First-principles data

Task: estimate the DFT-r2SCAN result for Ga4Ni6Ca (P-6m2, no. 187).
Answer: n(Ni 3d) per atom summed over filled states 8.9, Ni 3d-band center vs. EF (occupied states) -1.87 eV, n(Ga 4s) per atom summed over filled states 1.3, Ga 4s-band center vs. EF (occupied states) -6.98 eV, n(Ga 4p) per atom summed over filled states 2.5 and Ga 4p-band center vs. EF (occupied states) -3.53 eV

Task: estimate the DFT-r2SCAN result for NH4BPO4F (P213).
Answer: n(P 3p) per atom summed over filled states 1.1, centre of gravity of the occupied P 3p states with respect to the top of the valence band -4.99 eV, n(O 2p) per atom summed over filled states 5.0, centre of gravity of the occupied O 2p states with respect to the top of the valence band -2.54 eV, n(F 2p) per atom summed over filled states 5.6 and centre of gravity of the occupied F 2p states with respect to the top of the valence band -3.28 eV

Q: What does DFT-r2SCAN give for Pd2RhMg3Y3 (P-62m, no. 189)?
A: The n(Y 4d) per atom summed over filled states is 2.1, the Y 4d-band center vs. EF (occupied states) is -2.14 eV, the n(Rh 4d) per atom summed over filled states is 8.8, the Rh 4d-band center vs. EF (occupied states) is -2.33 eV, the n(Pd 4d) per atom summed over filled states is 9.4 and the Pd 4d-band center vs. EF (occupied states) is -3.50 eV.

Task: estimate the DFT-r2SCAN result for Au2BaO2 (I41/amd, no. 141).
Answer: n(Ba 5p) per atom summed over filled states 5.9, centre of gravity of the occupied Ba 5p states with respect to the top of the valence band -12.40 eV, n(Au 5d) per atom summed over filled states 9.4, centre of gravity of the occupied Au 5d states with respect to the top of the valence band -3.09 eV, n(O 2p) per atom summed over filled states 5.1 and centre of gravity of the occupied O 2p states with respect to the top of the valence band -3.61 eV

Q: What does r2SCAN+rVV10 give for KEuSiSe4 (P21/m)?
A: The n(Se 4p) per atom summed over filled states is 4.6 and the Se 4p-band center vs. EF (occupied states) is -2.38 eV.

Task: estimate the r2SCAN+rVV10 result for TiSc3Rb3Se8 (R-3m, no. 166).
Answer: n(Rb 4p) per atom summed over filled states 6.0, centre of gravity of the occupied Rb 4p states with respect to the top of the valence band -11.16 eV, n(Sc 3d) per atom summed over filled states 1.6, n(Ti 3d) per atom summed over filled states 2.5, centre of gravity of the occupied Ti 3d states with respect to the top of the valence band -2.58 eV and n(Se 4p) per atom summed over filled states 4.9

Q: What does r2SCAN+rVV10 give for C9H10N4S2 (P-1, no. 2)?
A: The n(S 3p) per atom summed over filled states is 3.8 and the centre of gravity of the occupied S 3p states with respect to the top of the valence band is -4.13 eV.

Task: estimate the DFT-r2SCAN result for Ni2Ca2Si (C2/c, no. 15).
Answer: n(Ni 3d) per atom summed over filled states 9.0, Ni 3d-band center vs. EF (occupied states) -1.87 eV, n(Si 3p) per atom summed over filled states 3.6 and Si 3p-band center vs. EF (occupied states) -3.13 eV

Task: estimate the r2SCAN+rVV10 result for WVSb (I4/mmm, no. 139).
Answer: n(V 3d) per atom summed over filled states 4.0, V 3d-band center vs. EF (occupied states) -1.82 eV, n(W 5d) per atom summed over filled states 5.0, W 5d-band center vs. EF (occupied states) -2.76 eV, n(Sb 5s) per atom summed over filled states 1.7 and Sb 5s-band center vs. EF (occupied states) -9.28 eV

Task: estimate the DFT-r2SCAN result for L21 GaVNi2.
Answer: n(Ga 4p) per atom summed over filled states 2.8 and Ga 4p-band center vs. EF (occupied states) -4.02 eV

Q: What does r2SCAN+rVV10 give for Th2CeLi3Te6 (C2/m, no. 12)?
A: The n(Te 5s) per atom summed over filled states is 1.7, the Te 5s-band center vs. EF (occupied states) is -11.85 eV, the n(Te 5p) per atom summed over filled states is 4.6 and the Te 5p-band center vs. EF (occupied states) is -3.50 eV.

Task: estimate the DFT-r2SCAN result for Al2MnGe (Cmcm, no. 63).
Answer: n(Mn 3d) per atom summed over filled states 6.1, Mn 3d-band center vs. EF (occupied states) -2.12 eV, n(Al 3p) per atom summed over filled states 2.1, Al 3p-band center vs. EF (occupied states) -4.49 eV, n(Ge 4s) per atom summed over filled states 1.3 and Ge 4s-band center vs. EF (occupied states) -9.21 eV

Q: What does r2SCAN+rVV10 give for Y3CaSb4 (P2/c, no. 13)?
A: The n(Y 4d) per atom summed over filled states is 2.0, the n(Sb 5s) per atom summed over filled states is 1.6, the Sb 5s-band center vs. EF (occupied states) is -8.41 eV, the n(Sb 5p) per atom summed over filled states is 4.1 and the Sb 5p-band center vs. EF (occupied states) is -1.50 eV.

Task: estimate the r2SCAN+rVV10 result for C13H20ClGaN2O2 (P-1).
Answer: n(Ga 4p) per atom summed over filled states 0.9, centre of gravity of the occupied Ga 4p states with respect to the top of the valence band -4.79 eV, n(C 2p) per atom summed over filled states 2.8, centre of gravity of the occupied C 2p states with respect to the top of the valence band -5.05 eV, n(O 2p) per atom summed over filled states 4.7 and centre of gravity of the occupied O 2p states with respect to the top of the valence band -3.90 eV

Q: What does DFT-r2SCAN give for TiGa2Al (I-4m2)?
A: The n(Ti 3d) per atom summed over filled states is 3.1, the Ti 3d-band center vs. EF (occupied states) is -1.51 eV, the n(Ga 4s) per atom summed over filled states is 1.1, the Ga 4s-band center vs. EF (occupied states) is -6.25 eV, the n(Ga 4p) per atom summed over filled states is 2.2 and the Ga 4p-band center vs. EF (occupied states) is -3.65 eV.

Q: What does DFT-r2SCAN give for Zn6Mg6Y (Immm, no. 71)?
A: The n(Y 4d) per atom summed over filled states is 3.1, the Y 4d-band center vs. EF (occupied states) is -1.61 eV, the n(Zn 3d) per atom summed over filled states is 10 and the Zn 3d-band center vs. EF (occupied states) is -7.70 eV.

Q: What does DFT-r2SCAN give for Mg2Zr2NiPtZn2 (P-4m2)?
A: The n(Zn 3d) per atom summed over filled states is 9.9 and the Zn 3d-band center vs. EF (occupied states) is -7.44 eV.

Q: What does DFT-r2SCAN give for Ti2Sb (Pnma, no. 62)?
A: The n(Ti 3d) per atom summed over filled states is 3.1, the Ti 3d-band center vs. EF (occupied states) is -1.30 eV, the n(Sb 5s) per atom summed over filled states is 1.5, the Sb 5s-band center vs. EF (occupied states) is -10.33 eV, the n(Sb 5p) per atom summed over filled states is 3.8 and the Sb 5p-band center vs. EF (occupied states) is -3.72 eV.

Q: What does DFT-r2SCAN give for V4CaNa2O12 (P4/nbm, no. 125)?
A: The n(V 3d) per atom summed over filled states is 2.9, the centre of gravity of the occupied V 3d states with respect to the top of the valence band is -3.10 eV, the n(O 2p) per atom summed over filled states is 4.8 and the centre of gravity of the occupied O 2p states with respect to the top of the valence band is -2.07 eV.

Q: What does r2SCAN+rVV10 give for AgY2Te (Cmcm, no. 63)?
A: The n(Y 4d) per atom summed over filled states is 2.1, the Y 4d-band center vs. EF (occupied states) is -2.29 eV, the n(Ag 4d) per atom summed over filled states is 9.7, the Ag 4d-band center vs. EF (occupied states) is -5.21 eV, the n(Te 5s) per atom summed over filled states is 1.6 and the Te 5s-band center vs. EF (occupied states) is -12.47 eV.

Q: What does DFT-r2SCAN give for AgGa4Al3 (C2/m)?
A: The n(Al 3p) per atom summed over filled states is 2.0 and the Al 3p-band center vs. EF (occupied states) is -4.46 eV.

Q: What does DFT-r2SCAN give for LaRhB2O6 (R-3, no. 148)?
A: The n(B 2p) per atom summed over filled states is 1.0, the centre of gravity of the occupied B 2p states with respect to the top of the valence band is -5.85 eV, the n(O 2p) per atom summed over filled states is 4.9 and the centre of gravity of the occupied O 2p states with respect to the top of the valence band is -4.28 eV.

Q: What does r2SCAN+rVV10 give for BiIrY (F-43m, no. 216)?
A: The n(Y 4d) per atom summed over filled states is 2.0, the Y 4d-band center vs. EF (occupied states) is -2.24 eV, the n(Ir 5d) per atom summed over filled states is 8.2, the Ir 5d-band center vs. EF (occupied states) is -2.06 eV, the n(Bi 6s) per atom summed over filled states is 1.6 and the Bi 6s-band center vs. EF (occupied states) is -11.18 eV.

Q: What does DFT-r2SCAN give for Y2Ir2Si2C (C2/m)?
A: The n(C 2p) per atom summed over filled states is 3.2 and the C 2p-band center vs. EF (occupied states) is -5.43 eV.

Task: estimate the r2SCAN+rVV10 result for BaAg2Rb2Cl6 (C2/m, no. 12).
Answer: n(Rb 4p) per atom summed over filled states 6.0, centre of gravity of the occupied Rb 4p states with respect to the top of the valence band -9.46 eV, n(Ag 4d) per atom summed over filled states 9.9, centre of gravity of the occupied Ag 4d states with respect to the top of the valence band -1.89 eV, n(Ba 5p) per atom summed over filled states 6.0 and centre of gravity of the occupied Ba 5p states with respect to the top of the valence band -11.29 eV

Q: What does DFT-r2SCAN give for PdMgO3 (R3c, no. 161)?
A: The n(Pd 4d) per atom summed over filled states is 7.9, the centre of gravity of the occupied Pd 4d states with respect to the top of the valence band is -3.64 eV, the n(O 2p) per atom summed over filled states is 5.0 and the centre of gravity of the occupied O 2p states with respect to the top of the valence band is -2.81 eV.

Q: What does DFT-r2SCAN give for Ba2Pa2O7 (Imma)?
A: The n(O 2p) per atom summed over filled states is 4.8 and the centre of gravity of the occupied O 2p states with respect to the top of the valence band is -1.87 eV.

Q: What does r2SCAN+rVV10 give for UY2Rb2S6 (C2/m, no. 12)?
A: The n(Rb 4p) per atom summed over filled states is 6.0, the centre of gravity of the occupied Rb 4p states with respect to the top of the valence band is -11.20 eV, the n(Y 4d) per atom summed over filled states is 1.7, the n(U 6d) per atom summed over filled states is 2.3, the n(U 5f) per atom summed over filled states is 2.9 and the centre of gravity of the occupied U 5f states with respect to the top of the valence band is -0.70 eV.

Q: What does r2SCAN+rVV10 give for C6H2Cl3I (P21/c, no. 14)?
A: The n(C 2p) per atom summed over filled states is 2.9, the n(H 1s) per atom summed over filled states is 0.7, the centre of gravity of the occupied H 1s states with respect to the top of the valence band is -6.08 eV, the n(I 5p) per atom summed over filled states is 4.9, the centre of gravity of the occupied I 5p states with respect to the top of the valence band is -1.60 eV and the n(Cl 3p) per atom summed over filled states is 5.1.

Task: estimate the DFT-r2SCAN result for PtRu3Y4 (Pmmm, no. 47).
Answer: n(Y 4d) per atom summed over filled states 2.0, Y 4d-band center vs. EF (occupied states) -2.01 eV, n(Ru 4d) per atom summed over filled states 7.5, Ru 4d-band center vs. EF (occupied states) -1.46 eV, n(Pt 5d) per atom summed over filled states 9.0 and Pt 5d-band center vs. EF (occupied states) -3.44 eV

Q: What does DFT-r2SCAN give for RhZnLi2F8 (Cmmm, no. 65)?
A: The n(Zn 3d) per atom summed over filled states is 9.9, the centre of gravity of the occupied Zn 3d states with respect to the top of the valence band is -3.62 eV, the n(Rh 4d) per atom summed over filled states is 6.6, the centre of gravity of the occupied Rh 4d states with respect to the top of the valence band is -3.45 eV, the n(F 2p) per atom summed over filled states is 5.6 and the centre of gravity of the occupied F 2p states with respect to the top of the valence band is -3.53 eV.

Task: estimate the r2SCAN+U result for Co3ZnF8 (C222, no. 21).
Answer: n(Zn 3d) per atom summed over filled states 10, centre of gravity of the occupied Zn 3d states with respect to the top of the valence band -4.07 eV, n(Co 3d) per atom summed over filled states 7.1, centre of gravity of the occupied Co 3d states with respect to the top of the valence band -2.17 eV, n(F 2p) per atom summed over filled states 5.7 and centre of gravity of the occupied F 2p states with respect to the top of the valence band -3.93 eV